monoclinic MgSnGe$_{2}$O$_{6}$(001) slab (C2/c, No. 15), 10.7 Å thick layer; DFT (PBEsol); computed lowest direct bandgap 2.575 eV
monoclinic SrBiO$_{2}$Br (P2$_{1}$/m, No. 11); HSE12; computed lowest direct bandgap 5.328 eV